At the r²SCAN level, TaRu3 in P-6m2 shows a total magnetic moment per atom of 0.00 μ_B/atom.